compound  space group  method  remark  mixing enthalpy with respect to Fm-3m CdO and Fm-3m MgO [meV/atom]
tetragonal ordered Mg0.5Cd0.5O  P4/mmm  DFT-r2SCAN  doubtful: it includes the strain energy of another functional's geometry  166.5